Simulation summary

With HSE06 hybrid DFT, we obtain for extra O atom at an interstitial site near the amorphous HfO₂/amorphous In₃GaZn₂O₈ interface (1.4 Å into the amorphous HfO2 from interface 2, bonded to 2 Hf + 1 O at charge 0, bonded to 2 Hf + 1 Zn at charge -2) (remark: one site in one model; a metastable level; the defect moves or rebonds away from this site; not converged with the cell's size; this method missed its lab check) a Fermi level above the amorphous In₃GaZn₂O₈ VBM at which charge states -1 and -2 have equal formation energy of 1.06 eV, a depth of the (-1/-2) defect level below the conduction band edge of amorphous In₃GaZn₂O₈ of 1.20 eV, a Fermi level above the amorphous HfO₂ VBM at which charge states -1 and -2 have equal formation energy of 1.01 eV and a depth of the (-1/-2) defect level below the conduction band edge of amorphous HfO₂ of 4.54 eV.